formula & symmetry & case & method & remark & result \\
\hline
HgP$_{2}$ & Pna2$_{1}$ & +0.75% uniaxial strain parallel to [001] & PET-OMat-S (machine-learned potential) & - & energy difference ΔE with respect to the unstrained lattice 0.236 meV atom⁻¹; applied uniaxial stress (σ > 0 for tension) 0.425 GPa \\
AgIr$_{7}$ & P4/mmm & (110) biaxial strain, ε = -1.5% & GFN1-xTB (tight binding) & - & energy difference ΔE with respect to the unstrained lattice 6.711 meV atom⁻¹; mean in-plane normal stress in the tension-positive convention -4.951 GPa \\
ordered Cd$_{0.5}$Hg$_{0.5}$S & I$\bar{4}$2d & (100)-plane biaxial strain: +1.5%, cell clamped out of plane & DFT (PBEsol) & - & energy difference ΔE with respect to the unstrained lattice 4.338 meV atom⁻¹; mean in-plane normal stress in the tension-positive convention 1.793 GPa \\
MoSi2-type AlAu$_{2}$ & I4/mmm & (110) biaxial strain, ε = +2% & DFT (PBEsol) & doubtful & energy difference ΔE with respect to the unstrained lattice 7.018 meV atom⁻¹ \\
Ag$_{2}$I$_{4}$Te & I4/m & (100) biaxial strain, ε = +0.8% & DFT (PBEsol) & - & energy difference ΔE with respect to the unstrained lattice 0.387 meV atom⁻¹; mean in-plane normal stress in the tension-positive convention 0.221 GPa \\
face-centered cubic Au & - & +3% uniaxial strain parallel to [110] & AM05 & doubtful & energy difference ΔE with respect to the unstrained lattice 3.497 meV atom⁻¹ \\
sellaite (F$_{2}$Mg) & - & under +4.5% shear between [001] and [110] & DFT (PBEsol) & - & energy difference ΔE with respect to the unstrained lattice 3.667 meV atom⁻¹; τ 2.389 GPa \\
K2SeI4 & I4/mmm & +1.12% shear strain between [001] and [110] & r2SCAN meta-GGA & - & energy difference ΔE with respect to the unstrained lattice 0.062 meV atom⁻¹; τ 0.041 GPa \\
FrLuSe$_{2}$ & R$\bar{3}$m & (10$\bar{1}$0) biaxial strain, ε = +0.8% & DFT (PBEsol) & - & energy difference ΔE with respect to the unstrained lattice 1.018 meV atom⁻¹; mean in-plane normal stress in the tension-positive convention 0.658 GPa \\
Cu2ZnSiS4 & Pc & -1.5% biaxial strain in the (001) plane & r2SCAN+D4 & - & energy difference ΔE with respect to the unstrained lattice 4.094 meV atom⁻¹; mean in-plane normal stress in the tension-positive convention -2.472 GPa \\
stannite-type Cu$_{2}$GeS$_{4}$Zn & - & +1.6% uniaxial strain parallel to [001] & MACE-MPA-0+D3(BJ) (machine-learned potential) & - & energy difference ΔE with respect to the unstrained lattice 0.685 meV atom⁻¹; applied uniaxial stress (σ > 0 for tension) 0.761 GPa \\
BeCu$_{2}$S$_{4}$Si & I$\bar{4}$2m & (100) biaxial strain, ε = +2% & DFT (PBEsol) & - & energy difference ΔE with respect to the unstrained lattice 4.823 meV atom⁻¹; mean in-plane normal stress in the tension-positive convention 2.340 GPa \\
As$_{2}$CaO$_{8}$Pt & C2/m & (001) biaxial strain, ε = +1% & DFT (PBEsol) & - & energy difference ΔE with respect to the unstrained lattice 0.911 meV atom⁻¹; mean in-plane normal stress in the tension-positive convention 1.123 GPa \\
Ge$_{2}$N$_{2}$O & Cmc2$_{1}$ & +1% uniaxial strain parallel to [010] & r2SCAN meta-GGA & - & energy difference ΔE with respect to the unstrained lattice 0.642 meV atom⁻¹; applied uniaxial stress (σ > 0 for tension) 1.501 GPa \\
antiperovskite OSnSr$_{3}$ & - & (001) biaxial strain, ε = -1.2% & r2SCAN+SOC & - & energy difference ΔE with respect to the unstrained lattice 2.765 meV atom⁻¹; mean in-plane normal stress in the tension-positive convention -1.397 GPa \\
akimotoite (MgO$_{3}$Si) & - & -1.5% uniaxial strain parallel to [1$\bar{1}$00] & r2SCAN meta-GGA & - & energy difference ΔE with respect to the unstrained lattice 2.459 meV atom⁻¹; applied uniaxial stress (σ > 0 for tension) -6.024 GPa \\
palmierite-type Ba$_{3}$Nb$_{2}$O$_{8}$ & - & (10$\bar{1}$0) biaxial strain, ε = -2% & DFT-LDA & - & energy difference ΔE with respect to the unstrained lattice 7.018 meV atom⁻¹; mean in-plane normal stress in the tension-positive convention -3.502 GPa \\
AuCsF$_{6}$ & R$\bar{3}$ & (10$\bar{1}$0)-plane biaxial strain: -3%, cell clamped out of plane & vdW-DF-C09 & - & energy difference ΔE with respect to the unstrained lattice 7.936 meV atom⁻¹; mean in-plane normal stress in the tension-positive convention -2.938 GPa \\
tetradymite (Bi$_{2}$STe$_{2}$) & R$\bar{3}$m & under +2.25% shear between [1$\bar{1}$00] and [0001] & DFT-LDA & - & energy difference ΔE with respect to the unstrained lattice 1.162 meV atom⁻¹; τ 0.530 GPa \\
MoPt2-type Pt$_{2}$V & - & (010)-plane biaxial strain: -2.25%, cell clamped out of plane & MEAM (force field) & - & energy difference ΔE with respect to the unstrained lattice 31.40 meV atom⁻¹; mean in-plane normal stress in the tension-positive convention -16.37 GPa \\
PbB2SnO6 & R-3 & +3% uniaxial strain along [0001], other dimensions held & LAK & - & energy difference ΔE with respect to the unstrained lattice 3.153 meV atom⁻¹; applied uniaxial stress (σ > 0 for tension) 3.284 GPa \\
CGeSi$_{10}$ & P3m1 & (11$\bar{2}$0)-plane biaxial strain: +1.5%, cell clamped out of plane & GFN1-xTB (tight binding) & - & energy difference ΔE with respect to the unstrained lattice 4.516 meV atom⁻¹; mean in-plane normal stress in the tension-positive convention 1.996 GPa \\
LiIrSe2 & R-3m & -1.5% biaxial strain in the (11-20) plane & WC & - & energy difference ΔE with respect to the unstrained lattice 3.172 meV atom⁻¹; mean in-plane normal stress in the tension-positive convention -1.764 GPa \\
InAl2N3 & P-3m1 & -0.8% uniaxial strain along [11-20] & optB88-vdW & - & energy difference ΔE with respect to the unstrained lattice 0.767 meV atom⁻¹; applied uniaxial stress (σ > 0 for tension) -2.992 GPa \\
AsGaInP & P3m1 & (10$\bar{1}$0) biaxial strain, ε = -0.8% & GFN1-xTB (tight binding) & - & energy difference ΔE with respect to the unstrained lattice 1.185 meV atom⁻¹; mean in-plane normal stress in the tension-positive convention -0.972 GPa \\
CsS$_{2}$Sc & P6$_{3}$/mmc & -4.5% uniaxial strain parallel to [1$\bar{1}$00] & DFT-LDA & - & energy difference ΔE with respect to the unstrained lattice 12.69 meV atom⁻¹; applied uniaxial stress (σ > 0 for tension) -3.716 GPa \\
GeLi$_{2}$SSe$_{3}$Sn & Cm & (100) biaxial strain, ε = -1.6% & r2SCAN meta-GGA & - & energy difference ΔE with respect to the unstrained lattice 2.895 meV atom⁻¹; mean in-plane normal stress in the tension-positive convention -1.179 GPa \\
ordered In$_{0.5}$Al$_{0.5}$P & P3m1 & -2.25% uniaxial strain parallel to [0001] & DFT (PBEsol) & - & energy difference ΔE with respect to the unstrained lattice 4.921 meV atom⁻¹; applied uniaxial stress (σ > 0 for tension) -3.046 GPa \\
CGe$_{3}$Si$_{2}$ & P3m1 & (10$\bar{1}$0) biaxial strain, ε = -0.5% & SevenNet-0 (machine-learned potential) & - & energy difference ΔE with respect to the unstrained lattice 0.388 meV atom⁻¹; mean in-plane normal stress in the tension-positive convention -0.668 GPa \\
Al$_{2}$AsGaP$_{2}$ & P3m1 & +1% uniaxial strain parallel to [11$\bar{2}$0] & rSCAN & - & energy difference ΔE with respect to the unstrained lattice 0.854 meV atom⁻¹; applied uniaxial stress (σ > 0 for tension) 1.302 GPa \\
Be$_{3}$HgS$_{2}$Se$_{2}$ & Pmm2 & (001) biaxial strain, ε = +1.6% & DFT (PBEsol) & - & energy difference ΔE with respect to the unstrained lattice 3.100 meV atom⁻¹; mean in-plane normal stress in the tension-positive convention 1.699 GPa \\
TlPF6 & R-3m & +1.6% biaxial strain in the (0001) plane & optB88-vdW & - & energy difference ΔE with respect to the unstrained lattice 1.427 meV atom⁻¹; mean in-plane normal stress in the tension-positive convention 1.034 GPa \\